{"compound": "hexagonal SrPb4P3O13H", "space_group": "No. 173", "method": "HSE06", "calculated minimum direct band gap [eV]": 5.29, "calculated band gap with SOC [eV]": 4.77}